Calculated properties

r²SCAN+U predicts that YBi<sub>11</sub>W<sub>4</sub>Te<sub>4</sub>O<sub>42</sub> (space group P1) has a formation energy per atom of -1.71 eV atom⁻¹.

HSE06 hybrid DFT gives MgNi<sub>2</sub>O<sub>4</sub> (space group I4<sub>1</sub>/amd) a computed E<sub>g</sub>^dir of 2.36 eV, a density of 4.95 g cm⁻³ and an energy relative to the most stable decomposition products of 69 meV per atom.

HSE06 hybrid DFT gives Pb<sub>6</sub>Y<sub>2</sub>HfSn<sub>2</sub>Te<sub>13</sub> (space group P-1) a computed E<sub>g</sub>^dir of 1.42 eV.

r2SCAN meta-GGA predicts that FePd<sub>6</sub>Cu (space group Fm-3m) has a shear elastic modulus of 56 GPa and a Young's modulus E of 153 GPa.

r2SCAN meta-GGA predicts that β-molybdenum disilicide (space group P6<sub>2</sub>22) has a magnetization M of 0.00 μB per atom.

r2SCAN meta-GGA predicts that the (110) surface of Mn<sub>5</sub>GeSi<sub>2</sub> (space group Cmcm) has a surface energy σ of 1.74 J m-2.

HSE06 hybrid DFT gives GeSi<sub>4</sub>H<sub>2</sub>Br (space group C2/m) a computed E<sub>g</sub> of 1.93 eV.

r2SCAN meta-GGA predicts that YCu<sub>3</sub>Al<sub>2</sub> (space group P6/mmm) has a magnetization M of 0.00 μB per atom.

RPBE gives the (101) surface of MnSnAs<sub>2</sub> (space group I-42d) a DFT (RPBE) adsorption energy for O* of 0.16 eV, a CO adsorption energy (RPBE) of -0.32 eV and a ΔE_O* − ΔE_CO* from RPBE of 0.48 eV.

HSE06 hybrid DFT gives CsAlTe<sub>2</sub> (space group C2/c) an average volume per atom of 40.4 Å^3/atom.

HSE06, of the electrons alone, at long wavelengths gives La<sub>2</sub>MgZrO<sub>6</sub> (space group P2<sub>1</sub>/c) a birefringence magnitude of 0.043 and an optical refractive index of 2.032.

HSE06 hybrid DFT gives CsCuThTe3 (space group Cmcm) an average volume per atom of 37.4 Å^3/atom.

r2SCAN meta-GGA gives Ir<sub>5</sub>Si<sub>3</sub> (space group R-3m) a magnetization M of 0.00 μB per atom.

r2SCAN meta-GGA gives IrCu<sub>3</sub> (space group Pmmn) a density of 12.82 g cm⁻³, an energy relative to the most stable decomposition products of 60 meV per atom, a cohesive energy (E<sub>coh</sub>) of 4.64 eV atom⁻¹ and a D(E<sub>F</sub>) of 0.65 per eV per atom.

vdW-DF-cx predicts that Ga(TeO<sub>3</sub>)(OH) (space group P2<sub>1</sub>/m) has a magnetization M of 0.00 μB per atom.

r²SCAN+rVV10 gives CaAlGeN<sub>3</sub> (space group Cc) a K<sub>0</sub> of 167 GPa.